First-principles data

Within DFT-r2SCAN, boundary diffusion of Ag in fcc Ir along the Σ11 (113)[1-10] symmetric tilt boundary (remark: this method missed its lab check) is found to have an energy of substitutional Ag above the most favourable Ag configuration there of 0.00 eV and an energy of the Ag_Ir–v_Ir pair above the most favourable Ag configuration there of 1.02 eV.